Calculated properties

Within DFT-r2SCAN, the twin lamella three spacings thick on (111) in InP (F-43m) (both faces together, repeated every 51 Å) (remark: not checked against measurements; a shift away from the gap comes only from the repetition) is found to have a calculated band gap narrowing of -0.005 eV, a valence band edge relative to the perfect crystal's of 0.008 eV and a conduction band edge relative to the perfect crystal's of 0.013 eV.